formula & symmetry & system & functional & remark & result \\
\hline
TaPtSe$_3$Te & Cm & under biaxial strain of -2% in the (100) plane & rev-vdW-DF2 & - & volume 23.1 Å³ per atom \\
PtAgRu$_6$ & P2/m & - & WC & - & density of states within about 0.2 eV of the Fermi level 0.922 states/eV per atom \\
Sr$_3$Bi$_2$Se$_6$ & R$\bar{3}$m & uniaxial strain ε = +1.2% along [1$\bar{1}$00] & HSE06+D3(BJ) & - & calculated smallest direct gap 1.225 eV \\
Ta2ZrS2Se4 & P3m1 & - & MS0 & - & reflectance at 589 nm 25.44 %; refractive index at 589 nm 2.886; extinction coefficient at 589 nm 0.618; refractive index at 193 nm 2.194; extinction coefficient at 193 nm 2.007 \\
La6GePb2 & Amm2 & - & mBEEF & - & density of states within about 0.2 eV of the Fermi level 0.793 states/eV per atom \\
ordered CsAl$_{0.5}$Ga$_{0.5}$C$_2$O$_6$ & P$\bar{1}$ & uniaxial ε_[100] = +2%, ε$_⊥$ = 0 & HSE06 hybrid DFT & - & onset of strong absorption (10 per μm) 7.108 eV; reflectance at 589 nm 5.462 %; refractive index at 589 nm 1.610; extinction coefficient at 589 nm 0.000; refractive index at 193 nm 1.861; extinction coefficient at 193 nm 0.021 \\
Nb$_3$Al$_2$Mo$_3$ & Immm & - & DFT (PBEsol) & - & calculated band gap 0.00 eV \\
SiSb$_4$Te$_7$ & P$\bar{3}$m1 & - & r2SCAN meta-GGA & doubtful: the gap is so narrow that the bands may be inverted & electron effective mass 0.11 electron masses \\
In5N4P & R3m & -1% uniaxial strain along [11-20] & r2SCAN meta-GGA & - & volume 17.3 Å³ per atom \\
MoCoGaC & P-6m2 & - & HISS & - & volume 11.4 Å³ per atom \\
Ba$_3$SiO & Pm$\bar{3}$m & - & r2SCAN meta-GGA & - & bulk modulus 43 GPa \\
BaAl$_2$Mn$_2$O$_8$ & P$\bar{3}$ & - & DFT (PBEsol) & - & magnetic moment 0.46 μB per atom \\
Ti$_5$ZnGa$_2$ & I4/mmm & - & PET-OMAD-S (machine-learned potential) & - & formation energy -0.32 eV per atom \\
Zr$_2$PdSi$_2$ & P4/mbm & - & DFT (PBEsol) & - & formation energy -1.00 eV per atom \\
C$_{12}$H$_{12}$CrO$_6$ & R3 & under an applied pressure of 1.5 GPa & HSE06+D3(BJ) & without LO-TO splitting & highest zone-center phonon 3365 cm⁻¹ \\
Sc$_3$HfZn$_4$ & P4/mmm & - & HSE03+SOC & - & density of states within about 0.2 eV of the Fermi level 0.606 states/eV per atom \\
Y$_2$TaP$_3$O & Immm & - & DFT (PBEsol) & - & lowest optical phonon at the zone centre (negative if imaginary) -111.0 cm⁻¹ \\
V$_3$W$_2$ & R$\bar{3}$m & - & SevenNet-l3i5 (machine-learned potential) & - & formation energy -0.12 eV per atom \\
ordered NbS$_{0.5}$Se$_{0.5}$Te & P3m1 & ordered, space group P3m1, 4% unlike pairs & DFT-LDA & doubtful: it includes the strain energy of another functional's geometry & formation energy -0.73 eV per atom \\
Ga$_4$Al$_3$N$_4$As$_3$ & Imm2 & - & PET-OMat-S (machine-learned potential) & - & shear modulus (Hill average) 53.18 GPa; Young's modulus (Hill average) 137.2 GPa; Poisson's ratio (Hill average) 0.290; Vickers hardness (empirical estimate) 8.030 GPa; longitudinal speed of sound in a polycrystal 6.063 km/s; transverse speed of sound in a polycrystal 3.297 km/s \\
GaZnPdIr2FeTi2 & I212121 & uniaxial strain ε = +1.2% along [100] & r2SCAN meta-GGA & - & magnetic moment 0.06 μB per atom \\
MgTiFe$_4$ & F$\bar{4}$3m & - & DFT (PBEsol) & doubtful & lowest optical phonon at the zone centre (negative if imaginary) 197.8 cm⁻¹ \\
PbGe2Si5 & Pmm2 & at 4 GPa & r2SCAN+rVV10 & doubtful: the k-mesh, or the interpolation on it, may be too coarse & refractive index at 589 nm 4.692 \\
Cd4HgZnSe6 & P3m1 & - & Stillinger-Weber (force field) & without LO-TO splitting & highest zone-center phonon 309 cm⁻¹ \\
ordered Zr$_{0.5}$Ti$_{1.5}$Pt$_2$InSb & C2 & - & PET-OMat-S (machine-learned potential) & - & volume 20.6 Å³ per atom \\
MgAl$_2$SnO$_6$ & R3 & - & HSE06 hybrid DFT & - & calculated band gap 5.23 eV \\
ordered Sc$_{0.125}$Al$_{0.75}$Ga$_{0.125}$N & P3m1 & uniaxial strain ε = +3.6% along [0001] & HSE06 hybrid DFT & - & calculated band gap 3.57 eV \\
Pt$_2$Cu$_3$ & I4/mmm & - & DFT (PBEsol) & - & bulk modulus 212 GPa \\
MnRh$_2$Pt$_6$ & C2/m & - & r2SCAN meta-GGA & not the ground state & magnetic moment 0.51 μB per atom \\
IrRhZnGa & F$\bar{4}$3m & - & r2SCAN meta-GGA & - & bulk modulus 224 GPa \\
SrGeF$_6$ (strontium hexafluorogermanate) & R$\bar{3}$m & - & r2SCANh & - & calculated smallest direct gap 7.835 eV \\
Cd$_2$Ge$_3$O$_8$ & C2/m & uniaxial strain ε = -1.2% along [100] & DFT (PBEsol) & - & calculated smallest direct gap 1.740 eV \\